Calculated properties

compound; space group; system; theory; remark; result
C substituting for Si at the coincidence interface of Si-terminated CoSi2(111) with bcc Ta(110); -; one solute atom per 1.22 nm², matched at 5:8 surface cells, rotated by 24.7°, Ta strained by 0.5% and -1.5%; RPBE; "the same calculation in r2SCAN missed its lab check; an idealized interface, with no sites tried inside the Ta; the conductor would break within itself first"; solute-induced change in the work of separation per solute atom in the Rice-Wang model, solute on the Ta side after fracture (negative = embrittling) -1.16 eV
Nb3Al; Pm-3n, #223; freestanding nanowire (growth direction [111], diameter 0.45 nm), wire stoichiometry Al2Nb6, 8 atoms in the 1D unit cell; RPBE on rescaled r2SCAN geometries; "partly reconstructed from the ideal cut; functionals differ widely on its moments"; "highest atom-resolved magnetic moment 0.91 μB; algebraically smallest magnetic moment on any atom (largest moment defined as positive) -0.32 μB; net magnetic moment per 8-atom cell (sum of atomic moments) 0.78 μB"
substrate-free ZrO2 film 6 cation layers thick, cut parallel to the (101) plane of the tetragonal P42/nmc crystal; -; Miller indices w.r.t. a = 3.6, b = 3.6, c = 5.2 Å, 1 by 2 supercell, clean, 1 V_O and 2 Al_Zr per 91 Å², dopants in the outermost cation plane; PBEsol on r2SCAN+rVV10 geometries; not checked against measurements; "Al solution energy referenced to α-Al2O3 and m-ZrO2 0.592 eV per Al; E_vac offset change vs. undoped film (dopant-side face − far face) 0.06 eV"
OsSi; Pm-3m, #221; unsupported 3.95-nm-thick nanosheet with (110) faces, made, number of atomic layers N = 19; PBEsol + non-self-consistent spin-orbit coupling on rescaled r2SCAN geometries; -; N(EF) 0.219 states/(eV atom)
[Fe(C5H7O2)2(H2O)2]⁺ in aqueous solution; -; "octahedral, sextet, ligand bound by 4 carbonyl O; ligand, in any protonation state: acetylacetonate"; B3LYP-D4/C-PCM with no outer waters; -; "O-H bond distance (most positive H) 0.972 Å; zero-point energy correction 714.3 kJ/mol; coordination number of Fe 6"
a-InGaZnO (In:Ga:Zn = 1:1:4); -; "Zn atom (bonded to 5 O; to 6 O without the defect; 2.62 Å from the defect) at an O vacancy with one H 4.2 Å away (charge -1; as H on metal; the missing O was bonded to 1 In and 3 Zn; the metals nearest to the vacant site are Ga at 1.5 Å, In at 1.8 Å, Zn at 2.5 Å, Zn at 2.6 Å and Zn at 3.3 Å)"; r²SCAN; "such values missed their lab check; a learned potential made the glass; metals trap two of the electrons, and in HSE06 such forms are almost never as stable as charge +1"; "QCC C_Q for Zn-67 19.4 MHz; asymmetry ηQ of the quadrupole coupling tensor 0.89"
RhCl adsorbate on the RhAl(110) slab with mixed Al–Rh termination and a pre-existing Cl adlayer of 4.0 atoms/nm²; -; surface cell area 1.01 nm²; rev-vdW-DF2; -; "shortest Rh-Al distance (adsorbate Rh, surface Al) 2.33 Å; shortest rhodium-rhodium bond from adsorbate to surface 2.70 Å; shortest Cl-Rh distance (adsorbate Cl, surface Rh) 2.50 Å; r(Rh–Cl) within the adsorbate 2.35 Å"
shorted Al0.86B0.14N thin-film capacitor (wurtzite structure, (0001) orientation) with MoN(0001) electrodes terminated by nitrogen; -; 8 cation planes thick, ordered alloy with zigzag chains of the rarer cation, NiAs-type MoN strained to fit the film, abrupt single-domain model, at the interface that the polarization points away from; r2SCAN+rVV10; "not checked against measurements; the electrode is strained by up to 6.4%; an electrode reconstructed"; "area density of N···N contacts spanning the film–electrode interface 9.0 per nm²; closest-contact distance d_min from film-side N to electrode-side N 1.41 Å; ⟨d⟩ of N(film)–N(electrode) contacts 1.43 Å; interfacial Al–N contact density (Al in the film, N in the electrode) 5.4 per nm²; shortest Al(film)–N(electrode) distance 1.94 Å; mean contact distance d(Al_film–N_electrode) 1.97 Å"
Co(iPr-DAD)2/purge/Si2Cl6/purge/H2/purge cycle for thermal ALD of CoSi2 on Co/Si-terminated CoSi2(110); -; doses: 10 Pa for 2 s then 100 Pa for 10 s then 100 Pa for 10 s, with 5 s purges, iPr-dad: 1,4-diisopropyl-1,4-diazabutadiene; a mean-field microkinetic model on RPBE//rev-vdW-DF2 (worse than guessing on published processes); "this model missed its lab check; the model has no sink for the precursor's carbon, so any that stays limits growth; no growth of CoSi2; that may be false, as this functional puts deposition too far uphill"; "net areal density of Co atoms added per cycle at 400 °C 0.00 atoms/nm²; net areal density of Si atoms added per cycle at 400 °C 0.00 atoms/nm²"
amorphous ternary oxide containing gallium and zinc in a mole ratio of 1 to 5; -; "Zn atom (bonded to 4 O; 2.47 Å from the defect) at interstitial H (charge -1; as a hydroxyl; nearest metals Zn at 2.5 Å, Zn at 2.5 Å, Zn at 2.8 Å, Zn at 2.9 Å and Ga at 3.0 Å)"; r²SCAN; "such values missed their lab check; a learned potential made the glass; metals trap two of the electrons, and in HSE06 such forms are almost never as stable as charge +1; includes a lasting rearrangement of the glass"; "QCC C_Q for Zn-67 14.9 MHz; asymmetry ηQ of the quadrupole coupling tensor 0.18"
InGaZnO4 in the amorphous state; -; "Ga atom (neighbours O at 1.81, 1.86 and 1.88 Å; nearest metal Zn at 2.68 Å; 1.88 Å from the defect) with the most spin in its sphere at an O vacancy holding one H (charge 0; as H on metal; the missing O was bonded to 1 In, 1 Ga and 1 Zn; nearest metals Ga at 1.9 Å, Zn at 1.9 Å, In at 2.5 Å, Ga at 2.6 Å and In at 2.9 Å)"; r²SCAN; "a learned potential made the glass; it may ionize in a larger cell; this form is never the stable one in HSE06"; "s-orbital spin population in the atom's PAW sphere 0.103 electrons; on-site p spin magnetisation within the PAW radius 0.119 electrons; d contribution to the atomic spin moment inside the PAW sphere 0.008 electrons"
aqueous conversion of [Ce(C6H8N3O2)(H2O)7]²⁺ (tricapped trigonal prismatic, doublet, ligand bound by 1 amine N and 1 carboxyl O, protonated at ring N) to [Ce(C6H8N3O2)(H2O)6]²⁺ (tricapped trigonal prismatic, doublet, ligand bound by 1 amine N, 1 carboxyl O and 1 ring N, protonated at ring N); -; "balanced by liquid water; ligand, in any protonation state: L-histidinate"; LC-ωPBE-D3(BJ)/SMD//B3LYP-D4 with no outer waters; not checked against measurements; standard free energy change ΔG° at 25 °C -12.2 kJ/mol
clean bixbyite In2O3(111) surface; -; "F atom (in F5W; bonded to W, and to In of the surface; one of 2 alike) of reacted WF6 (split into F5W (on In and O) and F (on In)), areal coverage of 0.56 per square nanometer"; HSE06 ΔSCF on r2SCAN+rVV10 geometries; "not checked against measurements; other products may be lower"; F 1s BE shift (reference: F attached to W in WF6 vapor) -2.21 eV
sinoite (Si2N2O); -; C-for-N substitution, total magnetic moment 0 μB for q = +1 and 1 μB for q = 0; HSE06 + one-dimensional multiphonon theory; "a lower electronic state was found; such values missed their lab check badly, and real capture can be far faster"; "direct multiphonon hole capture cross-section at 300 K, charge state 0 2.8e-16 cm²; direct multiphonon hole capture cross-section at 150 K, charge state 0 1.8e-16 cm²; direct multiphonon hole capture cross-section at 450 K, charge state 0 4.5e-16 cm²; hole capture coefficient Cp at 300 K by direct multiphonon capture, initial charge state 0 2.2e-09 cm³/s; local Arrhenius activation energy of the cross-section for capturing a hole at charge 0, near 300 K 0.03 eV"
perfect crystal of hcp Ru; -; stretched perpendicular to the (11-21) plane at 0 K, zero lateral and shear strain, smallest unit cell, which cannot slip, positive values tensile; RPBE; -; "normal stress at 0% elongation 0.0 GPa; normal stress at 3% elongation 14.1 GPa; normal stress at 6% elongation 24.6 GPa; normal stress at 9% elongation 32.1 GPa; normal stress at 12% elongation 37.1 GPa; normal stress at 15% elongation 40.2 GPa"
I-covered Au(100) at a coverage of 8.9 I atoms/nm², starting from the clean surface; -; reaction 1/2 I2(g) → I(surface), 1.34 nm² surface cell; RPBE//r2SCAN+rVV10; "r2SCAN+rVV10 missed its lab check; a rebuilt layer, which a real surface needn't reach"; "ΔEr averaged over coverage from 0 to this value -0.34 eV; mean reaction energy between 5.9 nm⁻² and this coverage 0.09 eV"